Computed values

| Compound | Space group | System | Functional | Remark | Activation energy for net-transport (not tracer) diffusion of Au at 300 °C [eV] | log10 D_Au (cm²/s) at 100 °C, net transport, not tracer | log10 D_Au (cm²/s) at 300 °C, net transport, not tracer | log10 D_Au (cm²/s) at 400 °C, net transport, not tracer |
|---|---|---|---|---|---|---|---|---|
| cubic Au-Al compound AuAl2 | Fm-3m | Al-rich by 0.2 at.% | PBEsol + transition-state theory with r2SCAN vibrations | the same calculation in r2SCAN missed its lab check on diffusion in compounds; a lower path may exist | 2.49 | -35.8 | -24.1 | -20.9 |